Simulation summary

[r2SCAN+rVV10] Ba₂CaNpS₆ in P2₁/c: electron effective mass along the b axis = 1.5 m_0, electron effective mass along the c axis = 3.1 m_0
[r²SCAN] Na₂PuGeS₄ in P2/m: electron effective mass along a = 22 m_0, electron effective mass along the b axis = 37 m_0, effective mass of electrons along the ab-plane normal = 42 m_0
[r2SCAN+rVV10] Ba₂PaSe₂S₂ in I4/mmm: m_e* in the ab plane = 8.0 m_0, electron effective mass along the c axis = 8.0 m_0
[r2SCAN+rVV10] C8H16F4O2Te in P-1: effective electron mass at 2° to the a direction = 5.6 m_0, electron mass 15° off the ab-plane normal = 13 m_0
[r2SCAN+rVV10] Rb₂LiNp₂S₆ in C2/m: electron effective mass along the b axis = 1.8 m_0, electron effective mass along a = 5.8 m_0
[r2SCAN+U] RbU(PO₄)₂ in P3̄m1: m_e* in the ab plane = 2.7 m_0
[r²SCAN] Na₂TlLaF₈ in Pmmm: electron effective mass along a = 0.77 m_0, electron effective mass along the b axis = 1.1 m_0, electron effective mass along the c axis = 1.5 m_0
[r2SCAN+rVV10] Na₂BaTiSe₄ in I4̄2m: m_e* in the ab plane = 1.5 m_0, electron effective mass along the c axis = 2.8 m_0
[r2SCAN+U] VF₃ (vanadium(III) fluoride) in I4₁/a: m_e* in the ab plane = 5.2 m_0, electron effective mass along the c axis = 8.6 m_0
[r²SCAN] BiSb₃O₉ in P2₁/m: electron effective mass along the b axis = 1.2 m_0, effective electron mass at 10° to the [101̄] direction = 1.4 m_0, conduction-band effective mass 23° off the bc-plane normal = 1.6 m_0
[r2SCAN+U] BaCoO3 in Cmcm: electron effective mass along the c axis = 0.70 m_0, electron effective mass along a = 6.1 m_0, electron effective mass along the b axis = 16 m_0
[r2SCAN+rVV10] Mg₄TeSe₃ in R3m: m_e* in the ab plane = 0.22 m_0, electron effective mass along the c axis = 0.22 m_0
[r2SCAN+rVV10] CsKMgCl₄ in P2₁/m: effective electron mass at 17° to the [101̄] direction = 0.42 m_0, electron effective mass perpendicular to that direction = 0.43 m_0
[r²SCAN] InCrS2 in Cm: electron effective mass along the b axis = 0.55 m_0, effective electron mass at 32° to the c direction = 3.3 m_0, effective electron mass at 18° to the [101] direction = 5.6 m_0
[r2SCAN+U] Fe₂Mo₃O₁₂ (ferric molybdate) in P1̄: effective electron mass at 4° to the c direction = 15 m_0
[r2SCAN+rVV10] Na₂Pb(OH)₆ in R3̄: m_e* in the ab plane = 0.52 m_0, electron effective mass along the c axis = 0.63 m_0
[r²SCAN] TlY(SO4)2 in C2/m: electron effective mass along the b axis = 0.58 m_0, effective electron mass at 19° to the [101] direction = 0.70 m_0, effective electron mass at 15° to the [101̄] direction = 1.1 m_0
[r2SCAN+rVV10] Tl2ScGaCl6 in R-3: m_e* in the ab plane = 1.4 m_0, electron effective mass along the c axis = 0.95 m_0
[r²SCAN] MgZn₃(CO₃)₄ in R3̄: m_e* in the ab plane = 0.59 m_0, electron effective mass along the c axis = 3.0 m_0
[r2SCAN+rVV10] C₆H₁₈HgMnN₄Sb₂Se₅ in P1̄: effective electron mass at 6° to the [11̄0] direction = 0.25 m_0, effective electron mass at 14° to the [110] direction = 3.3 m_0
[r²SCAN] TbBe₃P₃ in R3̄: m_e* in the ab plane = 0.34 m_0, electron effective mass along the c axis = 0.90 m_0
[r2SCAN+U] CuCoO₃ in R3̄: m_e* in the ab plane = 5.4 m_0, electron effective mass along the c axis = 8.3 m_0
[r²SCAN] K₃OsO₄(OH)₂ in P2₁/m: effective electron mass at 4° to the a direction = 18 m_0, electron effective mass along the b axis = 20 m_0
[r²SCAN] Gd(TeO₃)Br in Pnma: electron effective mass along the b axis = 1.2 m_0, electron effective mass along a = 20 m_0, electron effective mass along the c axis = 28 m_0
[r2SCAN+rVV10] C₁₆H₁₁Cl₄CsO₆ in P1̄: effective electron mass at 6° to the a direction = 2.0 m_0, effective electron mass along a direction 10° from [010] = 5.7 m_0
[r2SCAN+rVV10] C₁₃H₁₂N₂O₂ in P1̄: effective electron mass at 2° to the a direction = 6.7 m_0, effective electron mass along a direction 13° from [010] = 42 m_0
[r2SCAN+rVV10] KPb2AcCl8 in Pmmm: electron effective mass along the c axis = 0.38 m_0, electron effective mass along a = 0.39 m_0, electron effective mass along the b axis = 0.97 m_0
[r2SCAN+U] RbRa₂Ni₂F₉ in R3m: m_e* in the ab plane = 7.5 m_0
[r2SCAN+rVV10] Bi4Te3Se3 in Cm: electron effective mass along the b axis = 0.12 m_0, electron effective mass along the c axis = 0.12 m_0, m_e* (⊥ bc) = 0.38 m_0
[r2SCAN+rVV10] C₁₄H₈Cl₂CuO₄ in P2₁/c: electron effective mass along the b axis = 47 m_0
[r2SCAN+rVV10] Rb2Ag2SnTe4 in Fmm2: electron effective mass along the b axis = 0.36 m_0, electron effective mass along the c axis = 0.39 m_0, electron effective mass along a = 0.48 m_0
[r2SCAN+rVV10] KMgAsI₆ in P312: m_e* in the ab plane = 1.5 m_0, electron effective mass along the c axis = 0.84 m_0